Simulation summary

AgAl [#11], neutral antisite Al on the Ag sublattice (AlAg) (site 1 of 2), 32-atom cell, Ag-rich by DFT-r2SCAN => defect formation enthalpy ΔHf 0.41 eV
Ga5RuSc [#123], neutral antisite Ga on the Sc sublattice (GaSc), 28-atom cell, from the pure elements by r2SCAN+D3(BJ) => defect formation enthalpy ΔHf 3.95 eV
Nb2VWC3 [R3m], neutral C vacancy (site 3 of 3), 28-atom cell, from the pure elements by r2SCAN+SOC (remark: doubtful: it includes the strain energy of another functional's geometry) => defect formation enthalpy ΔHf 2.74 eV
Pt2Sn2Zn3 [#194], neutral antisite Pt on the Zn sublattice (PtZn) (9-fold site), 42-atom cell, from the pure elements by DFT-r2SCAN => defect formation enthalpy ΔHf 0.36 eV
Be17Hf2 [#166], neutral vacancy on the Be sublattice (VBe) (10-fold site), 38-atom cell, Be-rich by r2SCAN+SOC => defect formation enthalpy ΔHf 2.06 eV
Al2Se2SrTe2 [#66], neutral vacancy on the Sr sublattice (VSr), 28-atom cell, from the pure elements by DFT-PBEsol (remark: doubtful) => defect formation enthalpy ΔHf 6.01 eV
Ba3Ti2SnO9 [P-3m1], neutral O vacancy (next to 1 Sn and 1 Ti), 30-atom cell, from the pure elements by SevenNet-0 (machine-learned potential) => defect formation enthalpy ΔHf 3.65 eV
Al2CdS3Se [#1], neutral antisite Cd on the Al sublattice (CdAl) (site 1 of 2), 35-atom cell, from the pure elements by DFT-r2SCAN => defect formation enthalpy ΔHf 2.95 eV